ωB97M-V/SMD//B3LYP-D4 predicts that the aqueous cleavage of the Si-O bond of SiF3-OSi(OH)F2 (a cluster model of SiO2) by water (3 further explicit waters, in pure water, associative path) (remark: this method missed its lab check) has a gas-phase electronic part of the Gibbs energy barrier at 25 °C of 20.8 kJ/mol, a continuum solvation part of the Gibbs energy barrier at 25 °C of 14.8 kJ/mol, a zero-point part of the Gibbs energy barrier at 25 °C of -8.2 kJ/mol, a thermal enthalpy part of the Gibbs energy barrier at 25 °C of 0.0 kJ/mol and an entropic (-TΔS) part of the Gibbs energy barrier at 25 °C of -1.0 kJ/mol.

harmonic transition-state theory on optB88-vdW//rev-vdW-DF2 gives the reaction Ni(CH2CHCH2)(Cp)* → Ni(cyclo[CCHCHCHCH])(CH2CHCH2)* + H* on Al/Ni-terminated NiAl(110) precovered with 12.8 Al per nm² (in-plane cell area 0.94 nm²) (remark: the same calculation in rev-vdW-DF2 missed its lab check on clean surfaces' barriers) a log10 of the forward rate constant in s⁻¹ (200 °C) of 2.4, a log10 of the forward rate constant in s⁻¹ (300 °C) of 4.3, a log10 of the forward rate constant in s⁻¹ (400 °C) of 5.5 and a log10 of the reaction probability per collision from the gas (300 °C) of -5.9.

vdW-DF2 gives H$_{2}$O adsorbate on the clean (100) surface of copper (associative (non-dissociative) adsorption at 0.99 nm⁻²) a shortest bond from adsorbate O to surface Cu of 2.38 Å.

r2SCAN gives interstitial H near the a-HfO$_{2}$/a-InGa$_{3}$Zn$_{2}$O$_{8}$ interface (site in a-HfO$_{2}$ at 3.8 Å from interface no. 2, bound to 1 O in the +1 state and to 3 Hf in the -1 state) (remark: one site in one model; one charge is only metastable; the same calculation in HSE06 missed its lab check) a transition level above valence band of amorphous InGa3Zn2O8 (+1/0) of 4.40 eV.

ωB97M-V//ωB97X-D3(BJ) gives the gas-phase dissociative ionization e⁻ + GeH2(C2H4) → GeH(C2H4) + H⁺ + 2 e⁻ (remark: not checked against measurements) a thermochemical threshold energy at 0 K of 16.28 eV.

HSE06 gives interstitial Ag in anatase TiO2 in I41/amd (remark: a further charge may be stable; a lower state may be missing; this method missed its lab check) a highest stable charge of 3 e and a lowest stable charge of 0.00 e.

r2SCAN predicts that a Ga atom (bonded to 5 O; to 6 O without the defect; 2.47 Å from the defect) at interstitial H (charge -1; as a hydroxyl; nearest metals Ga at 2.5 Å, In at 2.5 Å, Ga at 2.5 Å, Ga at 2.8 Å and In at 2.9 Å) in amorphous indium-gallium oxide (1:5 In:Ga) (remark: such values missed their lab check; a learned potential made the glass; metals trap two of the electrons, and in HSE06 such forms are almost never as stable as charge +1; the sign means little, as η is near 1) has a quadrupole coupling C_Q of ⁷¹Ga of -25.9 MHz and a field-gradient asymmetry η of 0.90.

r2SCAN predicts that an In atom (bonded to 5 O; 2.96 Å from the defect) at an O vacancy (charge 0; the missing O was bonded to 1 Ga and 2 Zn; nearest metals Ga at 1.6 Å, Zn at 1.7 Å, Zn at 1.8 Å, In at 3.0 Å and Ga at 3.4 Å) in a-InGaZnO (In:Ga:Zn = 5:1:3) (remark: not checked against measurements; a learned potential made the glass; with the core hole its sign may differ) has an initial-state In 1s binding-energy shift (relative to its element's mean in the defect-free film) of 0.40 eV and an initial-state In 1s binding-energy shift (relative to the same atom without the defect) of -0.14 eV.

ωB97M-V//r2SCAN+rVV10 predicts that the reaction Ru(chd)(CO)2* + H2 → RuH(CO)2(chd·H)* on amorphous SiO2 with 4.1 OH per nm², carrying the product of Ru(chd)(CO)3 → Ru(chd)(CO)2* + CO (A = 1.45 nm² per cell) (remark: not checked against measurements; one patch of a glass that a learned potential made; the precursor's own reaction is doubtful; the slab has a lower form) has an activation barrier (from the adsorbed state) of 1.75 eV, a transition-state energy (relative to the separated reactants) of 1.72 eV and a reaction energy (from the separated reactants to the adsorbed products) of -0.23 eV.

r2SCAN with HSE06 band edges predicts that the point defect Zn$_{i}$ in ordered Ga$_{0.125}$Al$_{0.875}$N in Cm, #8 (alloy with ordered site occupancies) (remark: a lower state may be missing; the host's gap may be too narrow) has a transition level above valence band (+2/0) of 3.79 eV and a transition level below conduction band (+2/0) of 1.44 eV.

dielectric-dependent range-separated hybrid r2SCAN predicts that free-standing TiS$_{3}$ monolayer with S at the Ti site (remark: such values missed their lab check) has a transition level above valence band (+1/0) of 0.16 eV, a transition level below conduction band (+1/0) of 1.35 eV, a transition level relative to the vacuum level (+1/0) of -5.87 eV, a transition level above valence band (0/-1) of 1.53 eV, a transition level below conduction band (0/-1) of -0.03 eV and a transition level relative to the vacuum level (0/-1) of -4.49 eV.

rev-vdW-DF2 predicts that SnCl$_{4}$ adsorbate on the clean (0001) surface of ruthenium (coverage 0.99 per nm², reacted: split into Sn (on Ru) and 4 × Cl (on Ru), 4 Sn-Cl bonds opened) has a shortest bond from adsorbate Sn to surface Ru of 2.66 Å.

B2GP-PLYP-D3(BJ)//ωB97X-D3(BJ) predicts that the gas-phase dissociative electron attachment e⁻ + GeH2MeCl → GeH2Me + Cl⁻ (remark: not checked against measurements) has a thermochemical threshold energy at 0 K of 0.72 eV.

binary-encounter-Bethe (BEB) theory on Hartree-Fock orbitals with an ωB97M-V threshold predicts that gaseous SiCl2(AsH3) (name: (arsine)dichlorosilicon) (remark: not checked against measurements) has a total electron-impact ionization cross section at 70 eV of 14.6 Å², a total electron-impact ionization cross section at 100 eV of 13.7 Å², a total electron-impact ionization cross section at 200 eV of 10.2 Å², a total electron-impact ionization cross section at 500 eV of 5.73 Å² and a total electron-impact ionization cross section at 1000 eV of 3.40 Å².

LAK on r2SCAN geometries predicts that an In atom (bonded to 6 O; to 5 O without the defect; 2.72 Å from the defect) at interstitial H (charge -1; as a hydroxyl; nearest metals Zn at 2.4 Å, Ga at 2.6 Å, In at 2.6 Å, In at 2.7 Å and Ga at 2.9 Å) in InGaZnO$_{4}$ (amorphous, low density, 5.24 g/cm³) (remark: such values missed their lab check, which had only other elements; a learned potential made the glass; metals trap two of the electrons, and in HSE06 such forms are almost never as stable as charge +1) has a quadrupole coupling C_Q of ¹¹⁵In of 175 MHz.

PBEsol + Landauer transport predicts that the S-doped bcc Mo Σ75 (3 $\bar{4}$ 0)/(2 $\bar{1}$1 10) 52.2° asymmetric GB (lowest-energy configuration found, 2.69 solute atoms/nm²) (remark: the same calculation in r2SCAN missed its lab check on pure metals' clean boundaries) has a specific resistance added to the clean boundary's of 0.125 fΩ m², a specific resistance of 1.03 fΩ m², a mean electron reflection probability (incident from the (3 -4 0) grain) of 56.0 %, a mean electron reflection probability (incident from the (2 -11 10) grain) of 55.3 % and a Landauer conductance per area of 0.5395 ×10¹⁵ S/m².

PBEsol (partly with r2SCAN force constants) + T-matrix and Boltzmann transport gives La on C's site in C in Fd-3m (charge +1, no free-carrier scattering) (remark: the same calculation in r2SCAN missed its lab check on dopants that give free carriers; from a small supercell, whose images affect the defect strongly) a threshold defect concentration (lowering the lattice thermal conductivity at 300 K by 10%) of 8.8e+17 cm⁻³ and a threshold defect concentration (lowering the lattice thermal conductivity at 300 K by 50%) of 1.3e+19 cm⁻³.

r2SCAN on HSE06 geometries predicts that the Fe$_{Ga}$-V$_{N}$ associate in gallium nitride (charge 0, spin 2, about Cs symmetry, nucleus: Ga with 3 N at 1.94 Å, 3.08 Å from the atom with the most spin) has a quadrupole coupling eQVzz/h of ⁶⁹Ga of 39.9 MHz and a net spin on the atom (in its Voronoi cell) of 0.020 electrons.

rev-vdW-DF2 predicts that the (331) face of cobalt disilicide in Fm$\bar{3}$m, #225 (outer planes as cut: Si/Si/Co/Si at depths of 0.0/0.6/0.9/1.2 Å) (remark: not checked against measurements) has a work function of 5.3 eV. As measured, CoSi2 (Fm-3m) has a work function of 4.62 eV (polycrystal).

ωB97M-V/SMD//B3LYP-D4 predicts that the cleavage of the Ge–Si bond by aqueous F⁻ in the GeH(GeH$_{3}$)(SiH$_{3}$)-SiH$_{3}$ cluster model of SiGe (extra explicit H2O: 3, etchant: 1 mol/L, pathway: direct, no adduct) (remark: this method missed its lab check; ωB97M-V's barriers for Ge and SiGe are far above those from measured etch rates) has a gas-phase electronic part of the Gibbs energy barrier at 25 °C of 52.9 kJ/mol, a continuum solvation part of the Gibbs energy barrier at 25 °C of 71.5 kJ/mol, a zero-point part of the Gibbs energy barrier at 25 °C of -7.6 kJ/mol, a thermal enthalpy part of the Gibbs energy barrier at 25 °C of -1.0 kJ/mol and an entropic (-TΔS) part of the Gibbs energy barrier at 25 °C of 59.9 kJ/mol.

r2SCAN+rVV10//rev-vdW-DF2 predicts that the reaction Ti(CH3CH(CH3)OH)(CH3CH(CH3)O)2(NH)* → Ti(CH3CH(CH3)O)2(NH)* + CH3CH(CH3)OH* on N/Ti-terminated TiN(100) (remark: the same calculation in rev-vdW-DF2 missed its lab check) has an activation barrier from the adsorbed reactant of 0.57 eV.

harmonic transition-state theory on optB88-vdW//rev-vdW-DF2 gives Al(C$_{2}$H$_{5}$)$_{3}$Cl* + ScCl$_{2}$* → Al(C$_{2}$H$_{5}$)$_{2}$Cl* + Sc(C$_{2}$H$_{5}$)Cl$_{2}$* on Al$_{3}$Sc(111) (Al/Sc termination) (remark: the same calculation in rev-vdW-DF2 missed its lab check on barriers; the saddle is only one stage's, and another may be higher; DFT didn't follow the whole path) a log10 of the forward rate constant in s⁻¹ (200 °C, per site at unit coverages) of 10.5, a log10 of the forward rate constant in s⁻¹ (300 °C, per site at unit coverages) of 10.8, a log10 of the forward rate constant in s⁻¹ (400 °C, per site at unit coverages) of 11.1 and a log10 of the backward rate constant in s⁻¹ (300 °C, per site at unit coverages) of 4.1.

scalar-relativistic PBE0 gives an isolated neutral P–Au atom pair (lowest-lying state found, central collision (b = 0), energy in the centre-of-mass frame) (remark: not checked against measurements) a distance of closest approach (at 1 eV) of 1.733 Å, a distance of closest approach (at 3 eV) of 1.659 Å, a distance of closest approach (at 10 eV) of 1.505 Å, a distance of closest approach (at 30 eV) of 1.304 Å, a distance of closest approach (at 100 eV) of 1.055 Å and a distance of closest approach (at 300 eV) of 0.828 Å.

r2SCAN+rVV10 predicts that H2 adsorbed on a full inhibitor layer of butylphosphonic acid (bound by BuPO3H2 + OH* → PC4H10O3* + H2O; 4.7 per nm²) on amorphous Ta$_{2}$O$_{5}$ surface bearing 4.7 OH groups per nm² (A = 1.27 nm² per cell) (remark: one patch of a glass that a learned potential made; the reference surface relaxed to a lower form; the slab has a lower form) has a shortest distance from the molecule's H to the surface's O of 2.50 Å and a net Bader charge of the adsorbed molecule of 0.00 e.